How well do first-principles methods describe YbB6 (Pm-3m)?

Density: measured: 5.57 g/cm³ (cubic); 5.56 g/cm³ (cubic, CsCl type); 5.52 g/cm³ (nominal MB6, borothermal reduction, pycnometry); 5.556 g/cm³ (300 K, X-ray) | calculated: r²SCAN 5.69 g/cm³; GGA-PBE 5.64 g/cm³
Band gap: measured: 0.3 eV (approximate, B 2p to Yb 5d) | calculated: r2SCAN+rVV10, corrected for spin-orbit coupling 0.00 eV; vdW-DF-cx 0.00 eV; B3LYP 0.42 eV; LDA 0.00 eV; HSE06 0.00 eV; BEEF-vdW 0.00 eV; LAK 0.00 eV; SCAN 0.00 eV; HSE06, on the r2SCAN structure 0.00 eV; GGA-PBEsol 0.00 eV; BLYP 0.00 eV; PBE0 0.51 eV; GGA-PBE 0.00 eV; vdW-DF2 0.00 eV
Debye temperature: measured: 763 K; 265 K (298 K, from elastic constants, derived from measured elastic constants); 274 K; 450 K (diffraction, x-ray) | calculated: rVV10 538 K; revPBE 530 K; revTPSS 525 K; PBE0 631 K; r2SCAN+rVV10 560 K; LAK 559 K; HSE06 632 K; LDA 524 K; r2SCANh 627 K; GGA-PBE 531 K; r²SCAN 561 K; B3LYP 630 K; r2SCAN+D3 564 K; vdW-DF-cx 515 K
C44: measured: 41 GPa (single crystal, 200 K, ultrasonic) | calculated: r²SCAN 42.2 GPa
C12: measured: 81 GPa (single crystal, 200 K, ultrasonic) | calculated: r²SCAN 8.2 GPa